DFT results

Crystal	Case	Method	Result
intermediate in the aqueous cleavage of the Ge-O bond of Ge(GeH3)3-OGeH3 (a cluster model of germanium's native oxide) by HF	3 further explicit waters, etchant at 1 mol/L, associative path; at this point: adduct	ωB97M-V/SMD//B3LYP-D4	Ge–O(leaving group) Wiberg bond index 0.17; IAO partial charge of the central Ge 0.45 e; IAO charge on the leaving O -0.84 e; Wiberg bond index of the newly formed Ge–F bond 0.45
second transition state in the aqueous cleavage of the Ge-O bond of Ge(OH)3-OSiH3 (a cluster model of SiGe's oxide) by F⁻	1 further explicit water, etchant at 1 mol/L, associative path; at this point: Ge-O breaks	ωB97M-V/SMD//B3LYP-D4	Ge–O(leaving group) Wiberg bond index 0.08; IAO partial charge of the central Ge 1.82 e; IAO charge on the leaving O -1.08 e